Q: What does MS2 give for MgSnTe2 in P4/nmm (remark: doubtful: it includes the strain energy of another functional's geometry)?
A: The formation energy per atom is -0.5 eV atom⁻¹.

Task: estimate the PBEsol result for Sr2Bi2S7 in Imma (at 2 gigapascals).
Answer: atomic volume 25 Å^3/atom